{"compound": "MnC₆N₂H₄Br₂", "space_group": "No. 4", "method": "r2SCAN+rVV10 and HSE06", "maximum longitudinal piezoelectric coefficient e33* [C/m²]": 0.08, "(k_t²)_max [%]": 0.4, "maximum e31,f [C/m²]": 0.10, "largest energy harvesting figure of merit e31,f²/ε [GPa]": 0.19}
{"compound": "Zn₄MnSe₄S", "space_group": "No. 44", "method": "r2SCAN and PBEsol+U", "maximum longitudinal piezoelectric coefficient e33* [C/m²]": 0.07, "piezoelectric coefficient d33 maximized over crystal orientation [pC/N]": 0.9, "max. piezo charge constant d (shear mode) [pC/N]": 2.0, "hydrostatic piezoelectric strain coefficient (magnitude) [pC/N]": 0.1, "maximum longitudinal piezoelectric voltage coefficient [mV m/N]": 10.8, "(k_t²)_max [%]": 0.0}
{"compound": "Ag2ZnSnTeS3", "space_group": "Cm", "method": "r2SCAN+rVV10 and r2SCAN", "maximum longitudinal piezoelectric coefficient e33* [C/m²]": 0.25, "piezoelectric coefficient d33 maximized over crystal orientation [pC/N]": 5.8, "max. piezo charge constant d (shear mode) [pC/N]": 10.7, "hydrostatic piezoelectric strain coefficient (magnitude) [pC/N]": 0.8, "maximum longitudinal piezoelectric voltage coefficient [mV m/N]": 58.3, "(k_t²)_max [%]": 0.7}
{"compound": "BaCoRuO6", "space_group": "P312", "method": "r2SCAN+U and HSE06", "maximum longitudinal piezoelectric coefficient e33* [C/m²]": 0.26, "piezoelectric coefficient d33 maximized over crystal orientation [pC/N]": 3.7, "max. piezo charge constant d (shear mode) [pC/N]": 8.7, "hydrostatic piezoelectric strain coefficient (magnitude) [pC/N]": 0.0, "maximum longitudinal piezoelectric voltage coefficient [mV m/N]": 26.7, "(k_t²)_max [%]": 0.2}
{"compound": "AgCuAl2Se4", "space_group": "I-42m", "method": "r²SCAN", "maximum longitudinal piezoelectric coefficient e33* [C/m²]": 0.06, "piezoelectric coefficient d33 maximized over crystal orientation [pC/N]": 0.9, "max. piezo charge constant d (shear mode) [pC/N]": 2.4, "hydrostatic piezoelectric strain coefficient (magnitude) [pC/N]": 0.0, "maximum longitudinal piezoelectric voltage coefficient [mV m/N]": 11.9, "(k_t²)_max [%]": 0.0}
{"compound": "SrAlON", "space_group": "Pca21", "method": "r²SCAN", "maximum longitudinal piezoelectric coefficient e33* [C/m²]": 0.76, "piezoelectric coefficient d33 maximized over crystal orientation [pC/N]": 4.9, "max. piezo charge constant d (shear mode) [pC/N]": 8.6, "hydrostatic piezoelectric strain coefficient (magnitude) [pC/N]": 2.5, "maximum longitudinal piezoelectric voltage coefficient [mV m/N]": 37.5, "(k_t²)_max [%]": 1.8}
{"compound": "HgZn₂Se₃", "space_group": "No. 9", "method": "r2SCAN+rVV10 and r2SCAN", "maximum longitudinal piezoelectric coefficient e33* [C/m²]": 0.25, "piezoelectric coefficient d33 maximized over crystal orientation [pC/N]": 3.7, "max. piezo charge constant d (shear mode) [pC/N]": 6.8, "hydrostatic piezoelectric strain coefficient (magnitude) [pC/N]": 0.6, "maximum longitudinal piezoelectric voltage coefficient [mV m/N]": 32.0, "(k_t²)_max [%]": 0.5}
{"compound": "Sm₃WO₆(BO₃)", "space_group": "No. 173", "method": "r²SCAN", "maximum longitudinal piezoelectric coefficient e33* [C/m²]": 0.70, "piezoelectric coefficient d33 maximized over crystal orientation [pC/N]": 4.2, "max. piezo charge constant d (shear mode) [pC/N]": 9.1, "hydrostatic piezoelectric strain coefficient (magnitude) [pC/N]": 3.2, "maximum longitudinal piezoelectric voltage coefficient [mV m/N]": 31.0, "(k_t²)_max [%]": 1.7}
{"compound": "Y2ScInS6", "space_group": "R3", "method": "r²SCAN", "maximum longitudinal piezoelectric coefficient e33* [C/m²]": 0.55, "piezoelectric coefficient d33 maximized over crystal orientation [pC/N]": 5.6, "max. piezo charge constant d (shear mode) [pC/N]": 9.5, "hydrostatic piezoelectric strain coefficient (magnitude) [pC/N]": 5.6, "maximum longitudinal piezoelectric voltage coefficient [mV m/N]": 33.5, "(k_t²)_max [%]": 1.6}
{"compound": "MgCo₂Mn₂O₈", "space_group": "No. 44", "method": "r2SCAN+U and HSE06", "maximum longitudinal piezoelectric coefficient e33* [C/m²]": 0.33, "piezoelectric coefficient d33 maximized over crystal orientation [pC/N]": 1.8, "max. piezo charge constant d (shear mode) [pC/N]": 3.4, "hydrostatic piezoelectric strain coefficient (magnitude) [pC/N]": 0.2, "maximum longitudinal piezoelectric voltage coefficient [mV m/N]": 21.1, "(k_t²)_max [%]": 0.4}
{"compound": "CaBiGaB2O7", "space_group": "Cmm2", "method": "r²SCAN", "maximum longitudinal piezoelectric coefficient e33* [C/m²]": 0.59, "piezoelectric coefficient d33 maximized over crystal orientation [pC/N]": 4.4, "max. piezo charge constant d (shear mode) [pC/N]": 12.8, "hydrostatic piezoelectric strain coefficient (magnitude) [pC/N]": 0.2, "maximum longitudinal piezoelectric voltage coefficient [mV m/N]": 19.4, "(k_t²)_max [%]": 0.6}
{"compound": "ordered Hg₀.₅Cd₀.₅Te", "space_group": "No. 115", "method": "r2SCAN+rVV10 and r2SCAN", "maximum longitudinal piezoelectric coefficient e33* [C/m²]": 0.10, "piezoelectric coefficient d33 maximized over crystal orientation [pC/N]": 2.5, "max. piezo charge constant d (shear mode) [pC/N]": 4.3, "hydrostatic piezoelectric strain coefficient (magnitude) [pC/N]": 0.0, "maximum longitudinal piezoelectric voltage coefficient [mV m/N]": 16.6, "(k_t²)_max [%]": 0.1}
{"compound": "GeSiO4", "space_group": "I-4", "method": "r²SCAN", "maximum longitudinal piezoelectric coefficient e33* [C/m²]": 0.18, "piezoelectric coefficient d33 maximized over crystal orientation [pC/N]": 3.8, "max. piezo charge constant d (shear mode) [pC/N]": 13.2, "hydrostatic piezoelectric strain coefficient (magnitude) [pC/N]": 0.0, "maximum longitudinal piezoelectric voltage coefficient [mV m/N]": 96.2, "(k_t²)_max [%]": 1.3}
{"compound": "AgAuAl₂Te₄", "space_group": "No. 121", "method": "r2SCAN+rVV10 and r2SCAN", "maximum longitudinal piezoelectric coefficient e33* [C/m²]": 0.11, "hydrostatic piezoelectric strain coefficient (magnitude) [pC/N]": 0.0, "(k_t²)_max [%]": 0.1, "largest thickness-shear coupling k² [%]": 0.5, "maximum e31,f [C/m²]": 0.11, "largest energy harvesting figure of merit e31,f²/ε [GPa]": 0.13}
{"compound": "Cu₂MgSiSe₂S₂", "space_group": "No. 42", "method": "r²SCAN", "maximum longitudinal piezoelectric coefficient e33* [C/m²]": 0.32, "piezoelectric coefficient d33 maximized over crystal orientation [pC/N]": 4.1, "max. piezo charge constant d (shear mode) [pC/N]": 6.6, "hydrostatic piezoelectric strain coefficient (magnitude) [pC/N]": 1.7, "maximum longitudinal piezoelectric voltage coefficient [mV m/N]": 51.2, "(k_t²)_max [%]": 1.1}
{"compound": "ordered CdTe₀.₂₅Se₀.₇₅", "space_group": "No. 25", "method": "r2SCAN+rVV10 and r2SCAN", "maximum longitudinal piezoelectric coefficient e33* [C/m²]": 0.21, "piezoelectric coefficient d33 maximized over crystal orientation [pC/N]": 5.0, "max. piezo charge constant d (shear mode) [pC/N]": 8.7, "hydrostatic piezoelectric strain coefficient (magnitude) [pC/N]": 0.1, "maximum longitudinal piezoelectric voltage coefficient [mV m/N]": 54.0, "(k_t²)_max [%]": 0.6}
{"compound": "CuFeTeO₆", "space_group": "No. 102", "method": "r2SCAN+U and HSE06", "maximum longitudinal piezoelectric coefficient e33* [C/m²]": 0.15, "piezoelectric coefficient d33 maximized over crystal orientation [pC/N]": 0.8, "max. piezo charge constant d (shear mode) [pC/N]": 2.1, "hydrostatic piezoelectric strain coefficient (magnitude) [pC/N]": 0.2, "maximum longitudinal piezoelectric voltage coefficient [mV m/N]": 5.2, "(k_t²)_max [%]": 0.1}
{"compound": "CdZnO2", "space_group": "P-4m2", "method": "r²SCAN", "maximum longitudinal piezoelectric coefficient e33* [C/m²]": 1.10, "piezoelectric coefficient d33 maximized over crystal orientation [pC/N]": 14.3, "max. piezo charge constant d (shear mode) [pC/N]": 29.2, "hydrostatic piezoelectric strain coefficient (magnitude) [pC/N]": 0.0, "maximum longitudinal piezoelectric voltage coefficient [mV m/N]": 112, "(k_t²)_max [%]": 6.1}
{"compound": "AsS2", "space_group": "C2", "method": "r2SCAN+rVV10 and r2SCAN", "maximum longitudinal piezoelectric coefficient e33* [C/m²]": 1.02, "piezoelectric coefficient d33 maximized over crystal orientation [pC/N]": 44.1, "max. piezo charge constant d (shear mode) [pC/N]": 45.6, "hydrostatic piezoelectric strain coefficient (magnitude) [pC/N]": 33.7, "maximum longitudinal piezoelectric voltage coefficient [mV m/N]": 291, "(k_t²)_max [%]": 25.9}
{"compound": "ordered Mg₀.₂₅Zn₀.₇₅O", "space_group": "No. 31", "method": "r²SCAN", "maximum longitudinal piezoelectric coefficient e33* [C/m²]": 1.34, "piezoelectric coefficient d33 maximized over crystal orientation [pC/N]": 13.1, "max. piezo charge constant d (shear mode) [pC/N]": 17.4, "hydrostatic piezoelectric strain coefficient (magnitude) [pC/N]": 0.7, "maximum longitudinal piezoelectric voltage coefficient [mV m/N]": 130, "(k_t²)_max [%]": 10.5}
{"compound": "Cu₄SnP₁₀", "space_group": "No. 160", "method": "r²SCAN", "maximum longitudinal piezoelectric coefficient e33* [C/m²]": 0.28, "piezoelectric coefficient d33 maximized over crystal orientation [pC/N]": 1.7, "max. piezo charge constant d (shear mode) [pC/N]": 2.1, "hydrostatic piezoelectric strain coefficient (magnitude) [pC/N]": 3.9, "maximum longitudinal piezoelectric voltage coefficient [mV m/N]": 11.8, "(k_t²)_max [%]": 0.3}
{"compound": "HfGeTe₄", "space_group": "No. 36", "method": "r2SCAN+rVV10 and r2SCAN", "maximum longitudinal piezoelectric coefficient e33* [C/m²]": 0.36, "piezoelectric coefficient d33 maximized over crystal orientation [pC/N]": 8.9, "max. piezo charge constant d (shear mode) [pC/N]": 13.6, "hydrostatic piezoelectric strain coefficient (magnitude) [pC/N]": 7.7, "maximum longitudinal piezoelectric voltage coefficient [mV m/N]": 72.8, "(k_t²)_max [%]": 2.3}
{"compound": "ZnAlON", "space_group": "Pca21", "method": "r²SCAN", "maximum longitudinal piezoelectric coefficient e33* [C/m²]": 0.81, "piezoelectric coefficient d33 maximized over crystal orientation [pC/N]": 5.0, "max. piezo charge constant d (shear mode) [pC/N]": 10.8, "hydrostatic piezoelectric strain coefficient (magnitude) [pC/N]": 1.7, "maximum longitudinal piezoelectric voltage coefficient [mV m/N]": 55.5, "(k_t²)_max [%]": 3.4}
{"compound": "AgIn₅S₈", "space_group": "No. 111", "method": "r2SCAN+rVV10 and r2SCAN", "maximum longitudinal piezoelectric coefficient e33* [C/m²]": 0.37, "piezoelectric coefficient d33 maximized over crystal orientation [pC/N]": 8.5, "max. piezo charge constant d (shear mode) [pC/N]": 16.8, "hydrostatic piezoelectric strain coefficient (magnitude) [pC/N]": 0.0, "maximum longitudinal piezoelectric voltage coefficient [mV m/N]": 90.7, "(k_t²)_max [%]": 2.4}